TiCo (Pm-3m), C interstitial (C_i), p(CH4) = p(H2) = 1 bar, assuming no compound formation by r²SCAN+rVV10 on rescaled r²SCAN geometries (remark: not checked against measurements; run without spin, though r2SCAN and PBEsol would make the crystal ferromagnetic; beyond the dilute limit, so only a formal value) → log10 of the equilibrium concentration of dissolved C in atoms per host atom at 100 °C 9.8, log10 of the equilibrium concentration of dissolved C in atoms per host atom at 400 °C 7.8, log10 of the equilibrium concentration of dissolved C in atoms per host atom at 800 °C 7.1
NiSi2 (Fm-3m), interstitial C, under 1 bar each of CH4 and H2, if no compound forms by PBEsol on rescaled r²SCAN geometries (remark: not checked against measurements) → log10 of the equilibrium concentration of dissolved C in atoms per host atom at 100 °C -52.3, log10 of the equilibrium concentration of dissolved C in atoms per host atom at 400 °C -26.3, log10 of the equilibrium concentration of dissolved C in atoms per host atom at 800 °C -14.0
Ag (Fm-3m), one carbon atom captured by a single vacancy, vacancies in thermal equilibrium, CH4 and H2 partial pressures of 1 bar each, neglecting compound formation by PBEsol on rescaled r²SCAN geometries (remark: not checked against measurements; a site further from the vacancy may bind it more) → log10 of the equilibrium concentration of dissolved C in atoms per host atom at 100 °C -69.5, log10 of the equilibrium concentration of dissolved C in atoms per host atom at 400 °C -35.7, log10 of the equilibrium concentration of dissolved C in atoms per host atom at 800 °C -19.7